According to PET-OMat-S (machine-learned potential), Pt$_{3}$Ti$_{2}$ (I4/mmm, no. 139) has a V/N of 15.5 Å³/atom.
At the r²SCAN level, Ba2Sr2SSe3 (Pmmm) shows a calculated E$_{g}$ of 2.52 eV.